Calculated properties

1. AgCuHgGeSe4 (Ama2, #40), -1.2% uniaxial strain along [100]: CHGNet 0.3.0 (machine-learned potential) strain energy 0.114 meV atom⁻¹, axial stress under uniaxial loading (tensile positive) -0.112 GPa
2. Mg6SnSiNF (F-43m, #216), -0.8% uniaxial strain along [111]: DFT-HSE06 strain energy 0.377 meV atom⁻¹, axial stress under uniaxial loading (tensile positive) -0.934 GPa
3. vacancy-ordered double perovskite Rb2PtCl6, +1% biaxial strain in the (001) plane: vdW-DF2 strain energy 0.402 meV atom⁻¹, average of the two in-plane principal stresses (tension taken as positive) 0.207 GPa
4. Zn4Hg3Se3Te4 (R3m, #160), -2% biaxial strain in the (0001) plane: DFT-PBEsol strain energy 6.159 meV atom⁻¹, average of the two in-plane principal stresses (tension taken as positive) -1.712 GPa
5. Cd2Ga2O5 (R3m, #160), +5.4% shear strain between [0001] and [11-20]: PET-OMat-S (machine-learned potential) strain energy 3.096 meV atom⁻¹, shear stress 1.297 GPa
6. Pb2ZrSnO6 (Pm, #6), +0.75% biaxial strain in the (001) plane: SevenNet-l3i5 (machine-learned potential) strain energy 1.025 meV atom⁻¹, average of the two in-plane principal stresses (tension taken as positive) 1.482 GPa
7. HfRu3C (Pm-3m, #221), +1.6% biaxial strain in the (110) plane, other dimensions held: SevenNet-l3i5 (machine-learned potential) strain energy 11.88 meV atom⁻¹, average of the two in-plane principal stresses (tension taken as positive) 8.411 GPa
8. CrCo7 (P4/mmm), +1.5% biaxial strain in the (001) plane: MEAM (force field) strain energy 4.104 meV atom⁻¹, average of the two in-plane principal stresses (tension taken as positive) 3.864 GPa
9. Pt4GeTe5 (R-3m, #166), -2.4% biaxial strain in the (11-20) plane: PET-OMat-S (machine-learned potential) strain energy 11.61 meV atom⁻¹, average of the two in-plane principal stresses (tension taken as positive) -3.514 GPa
10. PtHgF6 (R-3, #148), +1.6% uniaxial strain along [0001], other dimensions held: SevenNet-0 (machine-learned potential) strain energy 0.580 meV atom⁻¹, axial stress under uniaxial loading (tensile positive) 0.770 GPa
11. Ti3Pd5 (P4/mmm), -2.4% uniaxial strain along [100]: PET-OMat-S (machine-learned potential) strain energy 0.353 meV atom⁻¹, axial stress under uniaxial loading (tensile positive) -0.296 GPa
12. In2GaAlO6 (Cm, #8), -0.5% biaxial strain in the (010) plane: SevenNet-0 (machine-learned potential) strain energy 0.446 meV atom⁻¹, average of the two in-plane principal stresses (tension taken as positive) -1.171 GPa
13. SnGe4Se3Te2 (I4mm), -2% biaxial strain in the (110) plane: MACE-MPA-0 (machine-learned potential) strain energy 7.574 meV atom⁻¹, average of the two in-plane principal stresses (tension taken as positive) -2.463 GPa
14. Ba4Mg4AlGa3 (I4mm, #107), -1.5% uniaxial strain along [110]: PET-OMat-S (machine-learned potential) strain energy 0.871 meV atom⁻¹, axial stress under uniaxial loading (tensile positive) -0.585 GPa
15. CaInAlSe4 (I-4, #82), -1% biaxial strain in the (100) plane: DFT-PBEsol strain energy 0.938 meV atom⁻¹, average of the two in-plane principal stresses (tension taken as positive) -0.513 GPa
16. 2H-Ge, +4.5% shear strain between [0001] and [1-100]: AM05 strain energy 5.615 meV atom⁻¹, shear stress 1.693 GPa
17. C3H5N9 (P-1, #2), -1% biaxial strain in the (001) plane: PET-OMat-S+D3(BJ) (machine-learned potential) strain energy 0.341 meV atom⁻¹, average of the two in-plane principal stresses (tension taken as positive) -0.502 GPa
18. InSe, 2D sheet, +0.8% uniaxial strain along a shortest lattice vector: PET-OMAD-S+D3(BJ) (machine-learned potential) strain energy 0.280 meV atom⁻¹, uniaxial stress (tension positive) 0.346 N/m
19. SrTiO3 (I4/m, #87), -2% biaxial strain in the (001) plane: PET-OMAD-S (machine-learned potential) strain energy 3.348 meV atom⁻¹, average of the two in-plane principal stresses (tension taken as positive) -2.078 GPa
20. Ba2TiSnO6 (P4/mmm), +1.8% shear strain between [001] and [110]: SevenNet-l3i5 (machine-learned potential) strain energy 1.416 meV atom⁻¹, shear stress 1.817 GPa
21. TlSe-type InGaTe2 (I4/mcm, #140), -3% biaxial strain in the (100) plane, other dimensions held: DFT-PBEsol strain energy 15.13 meV atom⁻¹, average of the two in-plane principal stresses (tension taken as positive) -2.931 GPa
22. Ba2Si3O8 (P2_1, #4), +1.5% biaxial strain in the (001) plane, other dimensions held: rigid-ion Morse (force field) strain energy 1.978 meV atom⁻¹, average of the two in-plane principal stresses (tension taken as positive) 1.282 GPa
23. B2 NiMn, -2% uniaxial strain along [001]: DFT-PBEsol (remark: doubtful) strain energy -0.523 meV atom⁻¹
24. cotunnite HfO2, +3% biaxial strain in the (001) plane, other dimensions held: SevenNet-0 (machine-learned potential) strain energy 23.34 meV atom⁻¹, average of the two in-plane principal stresses (tension taken as positive) 11.41 GPa